LuMn2Si2 in I4/mmm was studied in DFT (r2SCAN), where its mean imaginary dielectric constant ε₂ due to interband transitions at wavelengths of 800 to 2500 nm equals 27.